Computed values

compound & space group & case & functional & remark & substitutional energy [eV] \\
\hline
A15 Nb₃Pt & Pm3̄n, #223 & Ru on the Nb site, site fraction 1/24 & TM & doubtful: it includes the strain energy of another functional's geometry & 0.06 \\
Hf1 Ru2 Si2 & I4/mmm, #139 & Ge on the Si site, site fraction 1/10 & PBEsol & - & 0.87 \\
Mg2CdZn2O5 & I-4m2 & Sb substituting for Cd, 1 in 5 & PET-OMat-S+D3(BJ) (machine-learned potential) & - & 0.93 \\
Ge1 Si10 Sn3 & Cm, #8 & Bi on the Si site (site 9 of 10), site fraction 1/50 & PBEsol & - & 1.29 \\
Ge1 Rh1 Zr4 & I422, #97 & Hf on the Zr site, site fraction 1/16 & PBEsol & - & 0.09 \\
Hg3 S1 Se2 & Cc, #9 & Zn on the Hg site (site 3 of 3), site fraction 1/18 & PBEsol & - & -0.90 \\
Ni3 Ru1 Ti4 & P4/mmm, #123 & Mo on the Ru site, site fraction 1/4 & PET-OMat-S (machine-learned potential) & - & 0.72 \\
3R β-CuCNS & R3m, #160 & Pt on the Cu site, site fraction 1/8 & PET-OMat-S (machine-learned potential) & - & 1.74 \\
Ag3 Pt1 & Pm3̄m, #221 & Sb on the Pt site, site fraction 1/8 & PET-MAD-S 1.6 (machine-learned potential) & - & 0.10 \\
Ba2 La1 Nb1 O6 & C2/m, #12 & Te on the Nb site, site fraction 1/4 & r²SCAN+D3(BJ)-ATM & - & 7.16 \\
Ga5 Y1 Zn1 & P4/mmm, #123 & In on the Ga site (11-fold site), site fraction 1/20 & PBEsol & - & 0.23 \\
A15 V₃Pd & - & Nb on the Pd site, site fraction 1/8 & r2SCAN & - & 0.56 \\
Pt3 Se10 Sn1 Zr1 & P3m1, #156 & As on the Se site (site 7 of 10), site fraction 1/30 & r²SCAN+rVV10 & - & 0.51 \\
A15 Mo₃Al & - & Li on the Mo site, site fraction 1/24 & PET-OMAD-S (machine-learned potential) & - & 1.75 \\
BiTaO4 & P-1 & Pt substituting for Bi (site 2 of 2), 1 in 4 & HSE06 & - & 3.48 \\
Pt2 Te3 & C2/m, #12 & Bi on the Pt site (next to 6 Te), site fraction 1/12 & HSE06 & - & 2.17 \\